## In2Hf3O9 [C2]
r2SCAN+U results
theoretical density: 9.05 g/cm3
E_hull (compound itself excluded from the hull): 92 meV per atom

## GeRuO4 [I41md]
DFT-r2SCAN results
mean atomic volume: 10.0 Å^3/atom